Calculated properties

| Crystal | Theory | Shortest bond from adsorbate C to surface Pt [Å] | Longest C-C bond length within the adsorbate [Å] |
|---|---|---|---|
| cyclic CH2CH2CHCHCH adsorbed on the Pt(111) surface | rev-vdW-DF2 | 2.11 | 1.55 |